DFT results

BEEF-vdW gives the ZrRuFeSn(110) surface (space group F4̄3m, No. 216) (4.4-Å-thick slab) a density of states N(E) averaged over approximately EF ± 0.2 eV of 1.048 states/eV per atom, a spin polarization P close to the Fermi level of -67.02 % and a maximum atom-resolved spin moment of 1.908 μB. r2SCAN gives CaCuO₂ (space group Cmmm, No. 65) a density of states N(E) averaged over approximately EF ± 0.2 eV of 0.216 states/eV per atom. r2SCAN predicts that NiSn4 (space group P4/nbm) (remark: doubtful: it relaxed to a cell whose proportions differ from the given one's by over 8%) has a density of states N(E) averaged over approximately EF ± 0.2 eV of 0.350 states/eV per atom. vdW-DF-cx gives the (110) surface of V3Ir (space group Fm-3m) (10.5 Å film) a density of states N(E) averaged over approximately EF ± 0.2 eV of 0.954 states/eV per atom. WC predicts that the (010) surface of Mg2Au3Cu (space group Cmmm) (20.2 Å film) has a density of states N(E) averaged over approximately EF ± 0.2 eV of 0.265 states/eV per atom. r2SCAN+SOC gives the (110) surface of Hf2ZnIn (space group P4/mmm) (8.5 Å film) a density of states N(E) averaged over approximately EF ± 0.2 eV of 0.949 states/eV per atom. r2SCAN+D3(BJ)-ATM+SOC predicts that the Y₂IrSi(010) surface (space group Amm2, No. 38) (8.3-Å-thick slab) has a density of states N(E) averaged over approximately EF ± 0.2 eV of 0.726 states/eV per atom. BEEF-vdW predicts that the Ta₂NbRu₂Cu(110) surface (space group P4mm, No. 99) (8.5-Å-thick slab) has a density of states N(E) averaged over approximately EF ± 0.2 eV of 0.690 states/eV per atom. r2SCAN predicts that the MoCo₃(001) surface (space group Pmmn, No. 59) (8.8-Å-thick slab) (remark: doubtful) has a density of states N(E) averaged over approximately EF ± 0.2 eV of 0.908 states/eV per atom, a spin polarization P close to the Fermi level of -34.84 % and a maximum atom-resolved spin moment of 1.757 μB. PBEsol gives the ZrAl₂Si(100) surface (space group I4/mmm, No. 139) (5.7-Å-thick slab) (remark: doubtful) a density of states N(E) averaged over approximately EF ± 0.2 eV of 0.555 states/eV per atom. LDA (VWN) predicts that the ZrTiPt₂Si₂(010) surface (space group Pmc2₁, No. 26) (22.3-Å-thick slab) has a density of states N(E) averaged over approximately EF ± 0.2 eV of 0.481 states/eV per atom. HSE06 predicts that a (100) film of YRh2Ga2 (about 8 Å thick (on the ordered crystal's own axes), with Ge for the outermost Ga) has a density of states N(E) averaged over approximately EF ± 0.2 eV of 0.487 states/eV per atom. HSE06 predicts that the BaPtGa(001) surface (space group P2₁3, No. 198) (6.8-Å-thick slab) has a density of states N(E) averaged over approximately EF ± 0.2 eV of 0.319 states/eV per atom. PBEsol gives the Ti₂CuAl₄(112̄0) surface (space group R3m, No. 160) (5.6-Å-thick slab) a density of states N(E) averaged over approximately EF ± 0.2 eV of 0.881 states/eV per atom. r2SCAN predicts that a (001) film of MgZr (slab thickness ca. 10 Å, Miller indices {100} referred to the underlying cubic lattice) has a density of states N(E) averaged over approximately EF ± 0.2 eV of 1.231 states/eV per atom. LDA gives the Ba₂NiO₄(001) surface (space group I4/mmm, No. 139) (19.3-Å-thick slab) a density of states N(E) averaged over approximately EF ± 0.2 eV of 1.104 states/eV per atom.